[GGA-PBEsol] ZrMoN2 (P-6m2): elastic constant C13 = 179.5 GPa, elastic constant C33 = 616.0 GPa, elastic constant C44 = 176.6 GPa, Poisson's ratio (Hill average) = 0.252, longitudinal speed of sound in a polycrystal = 8.124 km/s, transverse speed of sound in a polycrystal = 4.680 km/s
[HSE06@PBE] wurtzite AlP (P63mc): calculated band gap = 2.68 eV; vs expt.: AlP (phase not stated): band gap = 2.45 eV (approximate)
[HSE06+D3(BJ)-ATM] orthorhombic GaTeCl (#58): calculated band gap = 3.10 eV
[HSE03] orthorhombic aluminum niobium oxide (AlNbO₄) (#65), O-site As (AsO) (next to 1 Al and 2 Nb), 1 in 16 (remark: doubtful): calculated widest gap near the Fermi level = 0.965 eV
[SevenNet-0 (machine-learned potential)] Ta4Co2N (Fd-3m), neutral B interstitial, 28-atom cell, from the pure elements: formation energy = 0.16 eV
[GGA-PBEsol] hexagonal niobium tungsten telluride (NbWTe₄) (#187), neutral Te-site vacancy (VTe) (next to 3 Nb), 24-atom cell: density of states within about 0.4 eV of the Fermi level = 0.266 states/eV per atom
[HSEsol] monoclinic BiSbSe₂I₂ (#11): calculated smallest direct gap = 1.928 eV
[GGA-PBE] tetragonal BaTi₂As₂O (#123), neutral native Ti interstitial (Tiᵢ), 24-atom cell: density of states within about 0.4 eV of the Fermi level = 0.685 states/eV per atom
[GGA-PBEsol] trigonal lanthanum yttrium oxide (LaYO₃) (#156), (11-20) surface, 7.6 Å film: electron affinity = 1.36 eV
[GGA-PBEsol] monoclinic Cr-Fe compound Cr₃Fe₄ (#12): density of states within about 0.2 eV of the Fermi level = 0.900 states/eV per atom, spin polarisation near the Fermi level = 23.07 %, largest spin moment on one atom = 2.094 μB
[DFT-LDA] orthorhombic tin sulfide (SnS) (#62), (010) surface, 8.0 Å film: ionization energy = 5.24 eV; vs expt.: SnS (Pnma): ionisation energy = 4.71 eV (single crystal, 300 K, XPS)
[PBE+D3(BJ)] rhombohedral BiSbSeTe₂ (#160), 2D sheet, 1 layer: hole mass (harmonic mean over directions) = 0.279 m_e
[SCAN] tetragonal silver rhenium technetium oxide (Ag₂ReTcO₈) (#82), neutral Ag-site vacancy (VAg) (site 1 of 2), 24-atom cell, from the pure elements (remark: doubtful: it includes the strain energy of another functional's geometry): formation energy = 1.79 eV
[DFT-LDA] tiemannite (HgSe), (110) surface, 17.4 Å film: electron affinity = 5.40 eV
[SevenNet-0 (machine-learned potential)] monoclinic Zn-Al compound Zn₂Al₃ (#12): lowest optical phonon at the zone centre (negative if imaginary) = 56.25 cm⁻¹
[DFT-LDA] cubic Ti-Nb-Co compound TiNbCo₄ (#216): lattice constant a = 6.543 Å
[GGA-PBEsol] hexagonal Sc₂OSSe (#186): bulk modulus = 95 GPa
[MACE-MPA-0 (machine-learned potential)] tetragonal lead tin selenide (PbSn₄Se₅) (#139), (100) surface, 6.3 Å film: surface energy = 0.41 J/m2
[HSEsol] quartz (SiO₂) (#152), (0001) surface, 12.7 Å film: electron affinity = 4.29 eV; vs expt.: SiO2 (amorphous): electron affinity = 0.9 eV (298 K)
[r²SCAN+D3(BJ)] monoclinic HfSSe (#10), 2D sheet, 1 layer: mean distance to the nearest neighbour = 2.579 Å, height between the outermost atoms = 3.194 Å, lattice constant a = 3.689 Å, lattice constant b = 6.379 Å
[GGA-PBEsol] Nb2WMo2 (C2/m), (110) surface, 12.7 Å film: mean distance to the nearest neighbour = 2.651 Å, distance between the film's outermost nuclei = 11.45 Å, shortest distance between two atoms = 2.527 Å
[MS2] hexagonal potassium sodium antimonide (K₂NaSb) (#186): formation energy = -0.38 eV/atom
[GGA-PBE] tetragonal lutetium cobalt manganese silicide (LuCoMnSi₂) (#119), neutral antisite Lu on the Co sublattice (LuCo), 25-atom cell, from the pure elements (remark: doubtful): formation energy = 2.84 eV
[GGA-PBEsol] monoclinic In₆PAs₃Sb₂ (#8), In-site Sn (SnIn) (site 2 of 6), 1 in 12: density of states within about 0.4 eV of the Fermi level = 0.398 states/eV per atom